DFT results

crystal & system & theory & remark & relaxation energy (charge +4, from the geometry of charge +3) [eV] & Huang Rhys factor (charge +4, from the geometry of charge +3) & effective phonon energy (charge +4, along the +4/+3 configuration coordinate) [meV] & relaxation energy (charge +3, from the geometry of charge +4) [eV] & Huang Rhys factor (charge +3, from the geometry of charge +4) & effective phonon energy (charge +3, along the +4/+3 configuration coordinate) [meV] \\
\hline
baddeleyite-type HfO$_2$ & rhodium interstitial, net spin 1 μB at charge +4 and 0 μB at charge +3 & HSE06 & an unsure charge correction; such values missed their lab check & 0.77 & 17 & 37 & 0.82 & 18 & 37 \\